Simulation summary

## Mg2Ir5B2As [P4/mbm]
r2SCAN results
formation enthalpy: -0.46 eV/atom